non-crystalline In-Ga oxide of metal composition In:Ga = 1:5, Ga atom (bonded to 5 O at 1.88 to 2.08 Å), pristine structure from quench run 7
functional: LAK on r2SCAN geometries
remark: such values missed their lab check; a learned potential made the glass
C_Q(⁷¹Ga): -9.0 MHz

non-crystalline Ga-Zn oxide of metal composition Ga:Zn = 5:1, Ga atom (bonded to 4 O; 3.96 Å from the defect) at an O vacancy (charge 0; the missing O was bonded to 3 Ga; nearest metals Ga at 1.4 Å, Ga at 1.6 Å, Ga at 2.0 Å, Ga at 2.8 Å and Zn at 3.1 Å)
functional: LAK on r2SCAN geometries
remark: such values missed their lab check; a learned potential made the glass
C_Q(⁷¹Ga): 17.4 MHz

non-crystalline Ga-Zn oxide of metal composition Ga:Zn = 2:1, Ga atom (bonded to 5 O; 3.61 Å from the defect) at an O vacancy (charge 0; the missing O was bonded to 3 Ga; nearest metals Ga at 1.4 Å, Ga at 1.5 Å, Ga at 2.8 Å, Ga at 3.4 Å and Ga at 3.6 Å)
functional: HSE06 on r2SCAN geometries
remark: such values missed their lab check; a learned potential made the glass; includes a lasting rearrangement of the glass
C_Q(⁷¹Ga): -16.0 MHz

amorphous In-Ga-Zn oxide (In:Ga:Zn = 1:4:1), Ga atom (bonded to 5 O at 1.88 to 2.00 Å), defect-free, quenched sample 8
functional: LAK on r2SCAN geometries
remark: such values missed their lab check; a learned potential made the glass
C_Q(⁷¹Ga): 9.9 MHz

non-crystalline In-Ga oxide of metal composition In:Ga = 1:1, Ga atom (bonded to 4 O; 3.10 Å from the defect) at an O vacancy with one H 3.7 Å away (charge -1; as H on metal; the missing O was bonded to 1 In and 2 Ga; the metals nearest to the vacant site are In at 1.5 Å, In at 2.0 Å, In at 2.4 Å, In at 3.3 Å and Ga at 3.3 Å)
functional: LAK on r2SCAN geometries
remark: such values missed their lab check; a learned potential made the glass; it may ionize in a larger cell; metals trap two of the electrons, and in HSE06 such forms are almost never as stable as charge +1
C_Q(⁷¹Ga): -8.7 MHz

non-crystalline Ga$_{2}$O$_{3}$, Ga atom (bonded to 4 O; 2.88 Å from the defect) at an O vacancy (charge +2; the missing O was bonded to 3 Ga; nearest metals Ga at 1.9 Å, Ga at 2.2 Å, Ga at 2.9 Å, Ga at 3.0 Å and Ga at 3.2 Å)
functional: LAK on r2SCAN geometries
remark: such values missed their lab check; a learned potential made the glass; includes a lasting rearrangement of the glass
C_Q(⁷¹Ga): -7.2 MHz